Calculated properties

Compound  Space group  Functional  Result
ZnMgLi2  F-43m  DFT-r2SCAN  r2SCAN resistivity of a square wire of width 8 nm at room temperature 19.7 micro-ohm cm
Bi2ThTe  Cmcm  rev-vdW-DF2  cell volume per atom 32.7 A^3/atom
Pd5ScH3  Amm2  DFT-PBEsol  magnetic moment 0.00 μB/atom
WI2F6  Cmmm  optB86b-vdW  heat of formation -2.14 eV atom⁻¹
AgThPO  P4/nmm  DFT-r2SCAN  cell volume per atom 17.4 A^3/atom
CdCl  Immm  r2SCAN+rVV10  lowest optical phonon frequency at Γ 25 cm⁻¹; highest Γ-point phonon frequency including LO–TO splitting 232 cm⁻¹
ZnN2O6  R-3  r2SCAN+rVV10  theoretical smallest valence-to-conduction band separation at the same k-point 3.92 eV
LiTlSe  P4/nmm  r2SCAN+rVV10  hole effective mass averaged in the layer plane 0.81 m_0